r2SCAN+rVV10 run on In1 Te5 (Cm) finished: spectral extent of optical hyperbolicity = 0.00 eV, average interband contribution to Im(ε) in the 800–2500 nm range = 54
r²SCAN run on Ta5Si (Cmmm) finished: spectral extent of optical hyperbolicity = 0.00 eV, average interband contribution to Im(ε) in the 800–2500 nm range = 50
r²SCAN run on In3 Pd2 Sr1 (Cmcm) finished: spectral extent of optical hyperbolicity = 0.00 eV, average interband contribution to Im(ε) in the 800–2500 nm range = 31
r²SCAN run on Ba1 Ga2 Pd3 (P6/mmm) finished: spectral extent of optical hyperbolicity = 0.00 eV, average interband contribution to Im(ε) in the 800–2500 nm range = 25
r²SCAN run on Al1 Ga3 Zn3 (P63/m) finished: spectral extent of optical hyperbolicity = 0.00 eV, average interband contribution to Im(ε) in the 800–2500 nm range = 110
r²SCAN run on La4Cu2Au5 (P2/m) finished: spectral extent of optical hyperbolicity = 0.00 eV, average interband contribution to Im(ε) in the 800–2500 nm range = 40
r²SCAN run on Mg1 Rh2 (P63/mmc) finished: spectral extent of optical hyperbolicity = 0.00 eV, average interband contribution to Im(ε) in the 800–2500 nm range = 47
r²SCAN run on Au1 Cu1 In2 (Amm2) finished: spectral extent of optical hyperbolicity = 0.00 eV, average interband contribution to Im(ε) in the 800–2500 nm range = 50
r²SCAN run on Al3 Au5 La2 (Ibam) finished: spectral extent of optical hyperbolicity = 0.00 eV, average interband contribution to Im(ε) in the 800–2500 nm range = 48
r2SCAN+rVV10 run on As1 Se2 Te3 Y6 (C2/m) finished: spectral extent of optical hyperbolicity = 0.59 eV, average interband contribution to Im(ε) in the 800–2500 nm range = 20
r²SCAN run on SrPd2Sn2 (P21/m) finished: spectral extent of optical hyperbolicity = 0.00 eV, average interband contribution to Im(ε) in the 800–2500 nm range = 38
r²SCAN run on Ba1 Ga1 Zn2 (R-3m) finished: spectral extent of optical hyperbolicity = 0.00 eV, average interband contribution to Im(ε) in the 800–2500 nm range = 25
r²SCAN run on In5 La2 Sn1 (Pbam) finished: spectral extent of optical hyperbolicity = 0.00 eV, average interband contribution to Im(ε) in the 800–2500 nm range = 39
r²SCAN run on Sr2Au4Zn3Si (P-4m2) finished: spectral extent of optical hyperbolicity = 0.00 eV, average interband contribution to Im(ε) in the 800–2500 nm range = 47
r²SCAN run on Ag2 Mg6 Rh1 (P-3m1) finished: spectral extent of optical hyperbolicity = 0.00 eV, average interband contribution to Im(ε) in the 800–2500 nm range = 30
r²SCAN run on Ag2 In1 Sr1 Zn1 (Imm2) finished: spectral extent of optical hyperbolicity = 0.00 eV, average interband contribution to Im(ε) in the 800–2500 nm range = 34